DFT results

Task: estimate the DFT-r2SCAN result for rhombohedral Au4GeP10 in R3m.
Answer: shear modulus 46.1 GPa, Young's modulus 118 GPa, Poisson ratio 0.29, density 6.82 g/cm³, hydrostatic bulk modulus 92.0 GPa and universal anisotropy index 0.75

Q: What does r2SCAN+U give for orthorhombic K2BaNpO5 in Immm?
A: The largest spin moment within a sphere is 1.03 μB.

Task: estimate the r2SCAN+rVV10 result for Rb2LiVSe4 in Fddd.
Answer: mean Bader charge (Rb) 0.82 e, mean Bader charge (Li) 0.87 e, mean Bader charge (V) 1.43 e and mean Bader charge (Se) -0.98 e

Task: estimate the r2SCAN+rVV10 shifted to the HSE06 gap result for K3InBr4 in I4/mmm.
Answer: onset of direct absorption at 1 per μm 3.00 eV, calculated onset above band gap 0.02 eV, onset of direct absorption at 10 per μm 3.20 eV, direct absorption at 589 nm 0.00 per μm and efficiency of an ideal solar cell 0.5 μm thick by direct absorption 4.5 %

Task: estimate the r2SCAN shifted to the HSE06 gap result for cubic LiZrIrGe in F-43m.
Answer: direct absorption at 589 nm 0.00 per μm and efficiency of an ideal solar cell 0.5 μm thick by direct absorption 6.7 %

Task: estimate the DFT-r2SCAN result for KBaSbO4 in I4mm.
Answer: formation energy -2.18 eV per atom

Q: What does r2SCAN+rVV10 give for monoclinic CePuBr5 in P21/m?
A: The volume is 31.5 Å³ per atom.

Task: estimate the r2SCAN+rVV10 result for monoclinic Ba2GeSb2 in C2/m.
Answer: band centre from the Fermi level (filled shells, Sb 5s) -8.72 eV, electrons per atom (filled shells, Sb 5p) 4.2 and band centre from the Fermi level (filled shells, Sb 5p) -1.88 eV

Q: What does r2SCAN+rVV10 give for monoclinic BaAuSbSe3 in P21/m?
A: The electrons per atom (filled shells, Sb 5p) is 2.4, the electrons per atom (filled shells, Se 4p) is 4.8 and the band centre from the valence band top (filled shells, Se 4p) is -2.89 eV.

Q: What does DFT-r2SCAN give for tetragonal PtAgAuZn in P4mm?
A: The resistivity times mean free path along worst axis is 11.4 ×10⁻¹⁶ Ω m².

Task: estimate the DFT-r2SCAN result for rhombohedral Y2Co3Ge in R-3m.
Answer: site moments (Y) -0.23 μB, site moments (Co) 1.70 μB and site moments (Ge) -0.03 μB

Task: estimate the r2SCAN+rVV10 result for tetragonal Ba2Sr4Sb3F2 in I4/mmm.
Answer: wavelength (dip in reflectance) 420 nm and reflectance (dip in reflectance) 29 %